Relaxed structures from a DFT study of the aqueous cleavage of the Si-O bond of Si(CH3)(OH)2-OSiH3 (a cluster model of a low-k organosilicate) by OH⁻; 2 further explicit waters

They can include metastable forms and fragments. Learned potentials proposed many of the starting structures.

The reactants' complex (1 C, 13 H, 6 O and 2 Si atoms, charge -1, singlet), relaxed in B3LYP-D4 in a continuum of water:
22
pbc="F F F"
C -0.781 -2.238 1.76
Si -0.114 -1.076 0.474
O 0.678 -2.031 -0.637
O 0.796 0.113 1.031
O -1.446 -0.442 -0.33
Si -1.921 0.956 -1.037
O -0.297 1.896 2.625
O 1.942 -0.45 -2.543
O 2.02 1.571 -0.728
H -1.422 -3.012 1.308
H 0.039 -2.744 2.294
H -1.382 -1.689 2.503
H 1.159 -1.544 -1.348
H 2.03 0.348 -1.957
H -1.833 2.099 -0.091
H -1.086 1.269 -2.226
H -3.332 0.803 -1.471
H 0.107 1.206 2.01
H -0.958 2.346 2.079
H 2.851 -0.718 -2.744
H 1.427 2.301 -0.958
H 1.525 1.034 -0.016

The products' complex (1 C, 13 H, 6 O and 2 Si atoms, charge -1, singlet), relaxed in B3LYP-D4 in a continuum of water:
22
pbc="F F F"
C 1.867 -0.098 -3.125
Si 0.715 0.125 -1.702
O 1.281 -0.669 -0.377
O 0.593 1.743 -1.375
O -0.318 -0.376 1.668
Si -0.109 -1.022 3.131
O -0.763 -0.48 -2.131
O -0.382 2.189 1.13
O -2.336 -0.854 0.064
H 1.967 -1.164 -3.384
H 1.497 0.437 -4.015
H 2.868 0.294 -2.884
H 0.71 -0.602 0.455
H 0.22 1.987 -0.489
H 0.139 0.011 4.184
H -1.298 -1.808 3.587
H 1.057 -1.959 3.181
H -1.409 -0.618 -1.39
H -1.311 2.464 1.126
H -0.394 1.221 1.413
H -1.614 -0.679 0.745
H -2.98 -0.141 0.187

An intermediate (1 C, 13 H, 6 O and 2 Si atoms, charge -1, singlet), relaxed in B3LYP-D4 in a continuum of water:
22
pbc="F F F"
C -0.343 -0.804 -1.053
Si -0.087 0.839 -0.166
O -0.325 2.324 -0.96
O 0.418 0.868 1.47
O 1.683 0.914 -0.634
Si 2.729 0.218 -1.65
O -1.79 0.881 0.376
O -0.464 -1.341 2.916
O -2.913 -1.243 1.519
H 0.324 -1.573 -0.628
H -1.374 -1.179 -0.995
H -0.079 -0.71 -2.12
H 0.503 2.64 -1.348
H 1.385 0.903 1.519
H 2.278 0.274 -3.072
H 2.978 -1.219 -1.334
H 4.043 0.917 -1.577
H -2.005 1.665 0.901
H -1.348 -1.451 2.504
H -0.104 -0.554 2.445
H -2.513 -0.449 1.054
H -2.994 -1.919 0.831
